CuAgAl (P21/m) was studied in r2SCAN, where its electric field gradient Vzz at Al equals 0.90 ×10²¹ V/m², its quadrupole asymmetry parameter for aluminum equals 0.03, its modulus of the aluminum nuclear quadrupole coupling e²Qq/h equals 3.19 MHz and its frequency of the uppermost Al NQR line equals 0.957 MHz.
chalcopyrite-type BeP2Si was studied in r2SCAN, where its electric field gradient Vzz at Be equals 0.00 ×10²¹ V/m², its electric field gradient Vzz at Si equals 0.078 ×10²¹ V/m², its quadrupole asymmetry parameter for silicon equals 0.00, its electric field gradient Vzz at P equals -6.57 ×10²¹ V/m² and its quadrupole asymmetry parameter for phosphorus equals 0.79.
Within r2SCAN, Al4Ga2Sr (Cmmm, #65) is found to have an electric field gradient Vzz at Sr of 1.25 ×10²¹ V/m², a quadrupole asymmetry parameter for strontium of 0.71, a modulus of the strontium nuclear quadrupole coupling e²Qq/h of 9.24 MHz, a frequency of the uppermost Sr NQR line of 1.48 MHz, an electric field gradient Vzz at Ga of 2.36 ×10²¹ V/m² and a quadrupole asymmetry parameter for gallium of 0.58.
As2Pd4Zr (P42/mnm, #136) was studied in r2SCAN, where its electric field gradient Vzz at Zr equals -10.2 ×10²¹ V/m², its quadrupole asymmetry parameter for zirconium equals 0.37, its modulus of the zirconium nuclear quadrupole coupling e²Qq/h equals 43.4 MHz, its frequency of the uppermost Zr NQR line equals 12.7 MHz, its electric field gradient Vzz at As equals -5.88 ×10²¹ V/m² and its quadrupole asymmetry parameter for arsenic equals 0.14.
HfN4Sc5 (C2/m, #12) was studied in r2SCAN, where its electric field gradient Vzz at Hf equals -4.41 ×10²¹ V/m², its quadrupole asymmetry parameter for hafnium equals 0.33, its modulus of the hafnium nuclear quadrupole coupling e²Qq/h equals 360 MHz and its frequency of the uppermost Hf NQR line equals 76.2 MHz.
C14H26CdN2O14S2 (P-1, #2) was studied in r2SCAN+rVV10, where its electric field gradient Vzz at S equals -1.43 ×10²¹ V/m², its quadrupole asymmetry parameter for sulfur equals 0.40, its modulus of the sulfur nuclear quadrupole coupling e²Qq/h equals 2.39 MHz and its frequency of the uppermost S NQR line equals 1.23 MHz.
Within r2SCAN, Hf3Al (P63/mmc) is found to have an electric field gradient Vzz at Hf of -7.58 ×10²¹ V/m², a quadrupole asymmetry parameter for hafnium of 0.46, a modulus of the hafnium nuclear quadrupole coupling e²Qq/h of 617 MHz, a frequency of the uppermost Hf NQR line of 129 MHz, an electric field gradient Vzz at Al of 0.07 ×10²¹ V/m² and a quadrupole asymmetry parameter for aluminum of 0.00.
Co3Rh3Ta2 (Pmmm, #47) was studied in r2SCAN, where its electric field gradient Vzz at Ta equals 1.30 ×10²¹ V/m², its quadrupole asymmetry parameter for tantalum equals 0.73, its modulus of the tantalum nuclear quadrupole coupling e²Qq/h equals 99.4 MHz and its frequency of the uppermost Ta NQR line equals 20.1 MHz.
Within r2SCAN+rVV10, Rb2S4SrZn2 (C2/m, #12) is found to have an electric field gradient Vzz at Rb of -1.36 ×10²¹ V/m², a quadrupole asymmetry parameter for rubidium of 0.14, a modulus of the rubidium nuclear quadrupole coupling e²Qq/h of 4.38 MHz, a frequency of the uppermost Rb NQR line of 2.20 MHz, an electric field gradient Vzz at Sr of 8.30 ×10²¹ V/m² and a quadrupole asymmetry parameter for strontium of 0.16.
O24P6Sb3Ti (R3, #146) was studied in r2SCAN+U, where its electric field gradient Vzz at Ti equals -1.20 ×10²¹ V/m², its quadrupole asymmetry parameter for titanium equals 0.00, its modulus of the titanium nuclear quadrupole coupling e²Qq/h equals 7.15 MHz and its frequency of the uppermost Ti NQR line equals 1.53 MHz.
HfSn (P213, #198) was studied in r2SCAN, where its electric field gradient Vzz at Hf equals 6.95 ×10²¹ V/m², its quadrupole asymmetry parameter for hafnium equals 0.00, its modulus of the hafnium nuclear quadrupole coupling e²Qq/h equals 566 MHz, its frequency of the uppermost Hf NQR line equals 121 MHz, its electric field gradient Vzz at Sn equals -11.9 ×10²¹ V/m² and its quadrupole asymmetry parameter for tin equals 0.00.
Within r2SCAN, GaInZnZr (Pmmm, #47) is found to have an electric field gradient Vzz at Zr of -1.64 ×10²¹ V/m², a quadrupole asymmetry parameter for zirconium of 0.26, a modulus of the zirconium nuclear quadrupole coupling e²Qq/h of 6.97 MHz, a frequency of the uppermost Zr NQR line of 2.06 MHz, an electric field gradient Vzz at Zn of 4.85 ×10²¹ V/m² and a quadrupole asymmetry parameter for zinc of 0.28.